HISS gives SmTiGe (#139) a density of states within about 0.2 eV of the Fermi level of 0.229 states/eV per atom, a spin polarisation near the Fermi level of 57.40 % and a largest spin moment on one atom of 5.317 μB.
HSE06 gives the (110) surface of NbRhCoGa (F-43m) (10.7 Å film) a magnetic moment of 0.3 μB/atom.